Calculated properties

compound & symmetry & case & method & result & observed \\
\hline
cubic NaI & No. 225 & biaxial ε∥ = +1.6%, (110) plane & HSE06@PBE & calculated minimum vertical band gap 4.524 eV & unstrained NaI (Fm-3m): band gap 5.9 eV (300 K, Tl-activated scintillator) \\
TaNbGe2Si2 & Cm & - & rSCAN & density of states at the Fermi energy 0.272 states/eV per atom & - \\
tetragonal TiVO₄ & No. 119 & under biaxial strain of +2% in the (110) plane, other dimensions fixed & SevenNet-l3i5 (machine-learned potential) & strain energy per atom 8.832 meV per atom; direction-averaged in-plane stress σip (positive for tension) 5.942 GPa & - \\
NbWO5 & Pmc21 & - & WC & calculated energy gap 0.0 eV & - \\